1. gaseous TiHF, name: fluorohydridotitanium: B2GP-PLYP-D3(BJ)//ωB97X-D3(BJ) (remark: not checked against measurements) vertical ionization potential 7.88 eV, ionization energy (adiabatic) 7.65 eV, vertical electron affinity 0.52 eV